[MACE-MPA-0 (machine-learned potential)] PdAg₄ (space group Ccce): formation energy per atom = 0.21 eV/atom
[GGA-PBEsol] ScTeCl, sheet, uniaxially strained by +1% along a shortest lattice vector: computed lowest direct band-gap energy E_dir = 2.088 eV
[rigid-ion Morse (force field)] TiZrSr₂O₆ (space group Fm3̄m) (remark: without LO-TO splitting): highest phonon wavenumber at q = 0 (without LO–TO splitting) = 927 cm-1
[CHGNet 0.3.0 (machine-learned potential)] GaIn₂Se₂S, sheet, uniaxially strained by +0.75% along a shortest lattice vector: energy difference ΔE with respect to the unstrained lattice = 0.112 meV atom⁻¹, uniaxial stress (tension positive) = 0.106 N/m
[PET-OMAD-S (machine-learned potential)] NbZrHfN₃ (space group P3m1): stiffness matrix element C44 = 197.0 GPa, Poisson's ratio (Hill) = 0.271, isotropic aggregate VP = 6.690 km/s, transverse sound velocity vt of the polycrystalline aggregate = 3.752 km/s, θD from elastic constants = 555.4 K
[PBE+D3(BJ)] MoWS4 (space group P-6m2), +0.5% biaxial strain in the (0001) plane: lowest optical phonon frequency at Γ (imaginary shown as negative) = 32.30 cm-1
[GGA-PBEsol] Al₃Sc₂B₃N₈ (space group Pm): computed lowest direct band-gap energy E_dir = 2.109 eV
[PET-OMat-S (machine-learned potential)] Al₃In₂Sc₃N₈ (space group Cm), +2.25% isotropic strain within the (010) plane: mean atomic volume = 11.1 Å³ per atom
[GGA-PBEsol] Rb2O6IBr (space group Cm): mean atomic volume = 17.8 Å³ per atom
[LDA] ZnCdMn₂O₄ (space group P4/mmm), lattice parameters set to Mg₂CdZnO₄ values: magnetic moment per atom = 1.19 μB/atom
[MACE-MPA-0 (machine-learned potential)] BaSrHfSnO6 (space group P42/mmc): stiffness matrix element C44 = 83.13 GPa
[LDA] Al₂AgCuSc₄ (space group P4/mmm), (001)-plane biaxial strain: +2%, cell clamped out of plane: ⟨dNN⟩ = 2.888 Å, shortest center-to-vertex distance in the Ag coordination polyhedron = 2.936 Å, longest center-to-vertex distance in the Ag coordination polyhedron = 2.936 Å
[rigid-ion Morse (force field)] ordered Sn₀.₅Si₀.₅O₂ (space group Cc), uniaxial strain ∥ [010]: -1.2% (remark: doubtful: it relaxed to a cell whose proportions differ from the given one's by over 8%): mean atomic volume = 16.3 Å³ per atom
[r²SCAN] SnRuSr₂O₆ (space group P4/mmm) (remark: doubtful: it includes the strain energy of another functional's geometry): formation energy per atom = -2.26 eV/atom
[GGA-PBEsol] Co₃RuGe₂Si₂ (space group Cm), -3% isotropic strain within the (001) plane: computed energy band gap = 0.00 eV
[GGA-PBEsol] AlGaIn₂O₆ (space group P6̄m2), -1% isotropic strain within the (112̄0) plane (remark: doubtful): orientationally averaged effective hole mass (harmonic average) = 1.743 m_0
[GGA-PBE] WVO4 (space group Cmmm): formation energy per atom = -2.14 eV/atom
[LDA] Ga₂In₂P₃As (space group R3m): mean atomic volume = 23.1 Å³ per atom
[PET-MAD-S 1.6 (machine-learned potential)] Ti₄Ge₃C (space group P4̄3m): lowest optical phonon frequency at Γ (imaginary shown as negative) = -73.11 cm-1
[GGA-PBEsol] Pb₄CCl₄ (space group I4/mmm) (remark: doubtful): DOS near EF (about ±0.2 eV) = 0.276 states/eV per atom
[GGA-PBEsol] Sn2SiGeO8 (space group Pmmm), +1% uniaxial strain along [100], other dimensions held: conduction-band effective mass = 0.21 m_0
[SCAN] lithium bismuthate (space group R3̄), lattice parameters set to LiNbO₃ values: computed energy band gap = 1.79 eV; vs experimental value: unstrained LiBiO3 (Pccn): optical gap 1.63 eV (diffuse reflectance)
[GGA-PBEsol] Pd₆GeSi₂ (space group P6̄), at 3 gigapascals: mean atomic volume = 14.0 Å³ per atom
[rev-vdW-DF2] Ge₄SSeTe₂, sheet (remark: doubtful): IP = 4.72 eV
[SCAN] Si3GeO8 (space group C2): conduction-band effective mass = 0.58 m_0
[rev-vdW-DF2] Ge₂SbGaTe₅ (space group P3m1): mean atomic volume = 28.4 Å³ per atom
[PBE+D3(BJ)-ATM] low cristobalite (silicon(IV) oxide), at 6 gigapascals: conduction-band effective mass = 0.48 m_0; vs experimental value: SiO2 (amorphous): electron mass 0.5 m_e (film, tunnelling effective mass, thermally grown thin oxide, Fowler-Nordheim tunnelling)
[HSE06@PBE] InAlO3 (space group R32), -1% biaxial strain in the (10-10) plane: computed energy band gap = 4.27 eV
[LDA] ordered In₀.₇₅Sc₀.₂₅N (space group P3m1), lattice parameters set to In₃AlN₄ values: orientationally averaged effective hole mass (harmonic average) = 0.631 m_0
[PBE+D3(BJ)] CuBiBr2I2 (space group P2/m), at 4.5 GPa: computed lowest direct band-gap energy E_dir = 0.522 eV
[LDA] NiFe₃O₄ (space group Pmmm), -1% isotropic strain within the (001) plane (remark: doubtful): DOS near EF (about ±0.2 eV) = 0.869 states/eV per atom, degree of spin polarisation around EF = -56.76 %
[r²SCAN] TiZr₂HfO₈ (space group Cm), -0.75% isotropic strain within the (010) plane: energy difference ΔE with respect to the unstrained lattice = 1.828 meV atom⁻¹, direction-averaged in-plane stress σip (positive for tension) = -2.672 GPa